First-principles data

compound  case  functional  remark  electric quadrupole coupling constant C_Q of the O-17 nucleus [MHz]
low-density amorphous InGaZnO4 (4.75 g/cm³)  O atom (bonded to 2 In and 2 Zn; 3.58 Å from the defect) at interstitial H (charge -1; as a hydroxyl; nearest metals Ga at 2.5 Å, Zn at 2.7 Å, In at 2.8 Å, In at 3.1 Å and In at 3.1 Å)  HSE06 on r2SCAN geometries  such values missed their lab check; a learned potential made the glass; metals trap two of the electrons, and in HSE06 such forms are almost never as stable as charge +1; includes a lasting rearrangement of the glass; the sign means little, as η is near 1  2.05